Formula	Symmetry	System	Functional	Remark	Result
one carbon atom introduced into the amorphous Ta4N structure	-	in one cell, at the highest saddle of the easiest endless path, with nearby atoms Ta 2.01, Ta 2.02, Ta 2.11, Ta 2.20 Å away, without zero-point energy	PBEsol on rescaled r2SCAN geometries	not checked against measurements; a cell of the glass isn't fully settled; the settled glass's own saddles weren't calculated, which makes the barrier unsure; a most stable site has a host atom moved to another place, and a lower one may have been missed; for H in metallic glasses such barriers are mostly above the measured ones; a learned potential made the glass	diffusion barrier 2.40 eV
solid BiGa(tBu)3(Et)3	-	molecular crystal, space group P21/c, 4 formula units per primitive cell	PBE0-D4//rev-vdW-DF2	the same calculation in rev-vdW-DF2 missed its lab check on differences between like compounds	vibrationless sublimation energy Δ_subE at 0 K 105.5 kJ/mol; sublimation enthalpy at 298 K, estimated as the static lattice energy magnitude minus 2RT 100.6 kJ/mol; D4 London dispersion contribution to the sublimation energy (no vibrations) 121.6 kJ/mol
anatase titanium dioxide	#141	vacant titanium site, net spin 0 μB at charge -2 and 1 μB at charge -3, in a metastable form at charge -2	DD-r2SCAN	one charge is never the lowest (negative U); a lower electronic state was found; one vibration describes it poorly; the host also self-traps holes; from an extrapolated curve; such barriers missed their lab check, and real ones can be far lower	activation barrier for capture of a hole at charge -3, Marcus model 0.25 eV
gaseous ScCp2(SiH3)⁺	-	doublet, rearranged, cation of: bis(cyclopentadienyl)(silyl)scandium	ωB97X-D3(BJ)	-	minimum Sc-C distance 2.397 angstrom; Sc–Si distance 2.815 angstrom
indium gallium oxide (amorphous, 2 In per 1 Ga)	-	O atom (neighbours Ga at 1.91 Å (which has 5 O), In at 2.04 Å (5 O), In at 2.07 Å (5 O); 3.92 Å from the defect) at an O vacancy (charge +2; the missing O was bonded to 3 In and 1 Ga; nearest metals Ga at 1.8 Å, In at 2.1 Å, In at 2.1 Å, In at 2.6 Å and Ga at 3.8 Å), 1 eV broadening, energy scale calibrated to ZnO's measured peak	r2SCAN with half a core hole	not checked against measurements; a learned potential made the glass; includes a lasting rearrangement of the glass	O K-edge XANES peak height (absolute cross section, peak 1 of 4) 0.95 Mb; O K-edge XANES peak height (absolute cross section, 2nd of 4 peaks) 0.86 Mb; σ_peak (O K-edge XAS, peak 3 of 4) 0.84 Mb; σ_peak (O K-edge, peak 4 of 4) 0.56 Mb
Zn_i point defect near the interface of a-Al2O3 on a-InGaZn4O7	-	6.9 Å into the amorphous InGaZn4O7 from interface 2, bonded to 4 O at charge +2, Fermi level at the VBM of amorphous InGaZn4O7, against hcp Zn	HISS	one site in one model; includes a wider rearrangement of the stack; the defect moves or rebonds away from this site; not converged with the cell's size; a hybrid's energy for a metal is a doubtful reference; not checked against measurements	formation energy of the defect with charge q = +2 -6.98 eV
wurtzite BeO	P63mc	B on Be's site next to interstitial H, charge -4, C1 symmetry, local vibrational mode: the highest of 2, mainly a stretch of B-H	r²SCAN	the structure may be metastable in r2SCAN	proportion of the vibrational mode's kinetic energy localised on the hydrogen of the defect 0.93; proportion of the vibrational mode's kinetic energy localised on the boron of the defect 0.07; vibration angle of the defect's H atom with respect to the c-axis 74 deg
oxygen vacancy near the interface of silicon (001) with HfSiO4	-	0.4 Å into the amorphous HfSiO4 from interface 1, the upper (001) face of Si against HfSiO4, total charge +2, reaction: H in the O vacancy + H on a nearby anion → the vacancy + H2	r2SCAN + harmonic transition-state theory	one path at one site in one model; the reactants have a lower arrangement; only H's modes are counted; no tunnelling; not checked against measurements	hydrogen/deuterium rate ratio of the forward reaction at 125 °C 3.8; hydrogen/deuterium rate ratio of the forward reaction at 400 °C 2.3